With r²SCAN, we obtain for SrO₂ (strontium peroxide) (I4/mmm) a ΔEf of -2.09 eV per atom. In the lab, it shows a formation enthalpy of -153.6 kcal/mol (298 K).
With r²SCAN, we obtain for Föppl-structure lithium peroxide a ΔEf of -1.53 eV per atom. When it is measured, the formation enthalpy is -636 kJ/mol (hexagonal).
Calculations on Na₇Cd₂ intermetallic (P-3m1) with r2SCAN+rVV10 yield a ΔEf of 0.00 eV per atom.
With r²SCAN, we obtain for Y₃Pd₅ intermetallic (Cmcm) a ΔEf of -0.93 eV per atom.
With r²SCAN, we obtain for Ac₆IrO₁₂ (actinium iridium oxide) (R-3) a ΔEf of -3.07 eV per atom.
With HSE06+D3, we obtain for Ga₄SnSb₂Se (I-42m) a ΔEf of -0.21 eV per atom.
With r²SCAN, we obtain for Ba₃SrLu₂Bi₂O₁₂ (P-4m2) a ΔEf of -2.65 eV per atom.
Calculations on Co2Al3 (I4/mmm) with r²SCAN yield a ΔEf of -0.46 eV per atom.